Computed values

HSE06 gives the (010) columbite-type MgV2O6 surface (space group Pbcn, orthorhombic) (terminated by 2 O over 2 O, 2 O and MgV2, from the bulk band edges) an electron affinity (EA) of 5.64 eV.

r2SCAN gives the (110) La3NbO7 surface (space group C2221, orthorhombic) (terminated by O over 2 O, from the bulk band edges) an electron affinity (EA) of 2.35 eV.

HSE06 predicts that the (310) Mg3NiO4 surface (space group Pm-3m, cubic) (terminated by NiO (out of MgNiO2) over half a layer of Mg2O2 and MgNiO2, from the bulk band edges) has an electron affinity (EA) of 1.11 eV.

r2SCAN gives the (100) Zn(N3)2 surface (space group C2, monoclinic) (terminated by N over N, N and Zn, from the bulk band edges) an electron affinity (EA) of 4.23 eV.

r2SCAN+rVV10 predicts that the (110) Sr4BiSbO surface (space group I4mm, tetragonal) (terminated by half a layer of Sr over Sr2BiSbO, from the bulk band edges) has an electron affinity (EA) of 1.21 eV.

r2SCAN gives the (10-10) surface of Cs2NaC6N9 (space group P63/m) (ending in N over Cs2C2N2, from the bulk band edges) an electron affinity (EA) of 0.83 eV.

r2SCAN predicts that the (11-23) surface of YAB (YAl3(BO3)4) (space group R32) (ending in 3 O over B, from the bulk band edges) has an electron affinity (EA) of 1.47 eV.

HSE06 predicts that the (100) BaMo(BO3)2 surface (space group P-1, triclinic) (terminated by half a layer of O over B, O, half a layer of O and BaMo, from the bulk band edges) has an electron affinity (EA) of 4.27 eV.

r2SCAN+rVV10 predicts that the (110) Ag2HgGeTe4 surface (space group I-4, tetragonal) (terminated by AgGeTe2 over Te, from the bulk band edges) has an electron affinity (EA) of 4.82 eV.

r2SCAN gives the (001) SrCaZn2F8 surface (space group I-4, tetragonal) (terminated by 2 F over SrZn, from the bulk band edges) an electron affinity (EA) of 2.78 eV.

HSE06 predicts that the (10-17) SrCaSeS surface (space group R3m, rhombohedral) (terminated by half a layer of Ca over S, from the bulk band edges) has an electron affinity (EA) of 1.69 eV.

r2SCAN+rVV10 predicts that the (0001) YAgTeS surface (space group R-3m, rhombohedral) (terminated by Ag over Te, from the bulk band edges) has an electron affinity (EA) of 3.11 eV.

HSE06 gives the (10-1) Y3In5S12 surface (space group P21/m, monoclinic) (terminated by half a layer of Y over InS, from the bulk band edges) an electron affinity (EA) of 3.99 eV.

HSE06 gives the (110) BaNiPdO4 surface (space group Imma, orthorhombic) (terminated by half a layer of Ba over 2 O, from the bulk band edges) an electron affinity (EA) of 2.11 eV.

r2SCAN+rVV10 predicts that the (001) InSiSe3 surface (space group C2/m, monoclinic) (terminated by Se over Si, from the bulk band edges) has an electron affinity (EA) of 4.49 eV.

r2SCAN+rVV10 gives the (110) Pb9O4Br10 surface (space group P4/n, tetragonal) (terminated by half a layer of Br over Br and Pb, from the bulk band edges) an electron affinity (EA) of 3.50 eV.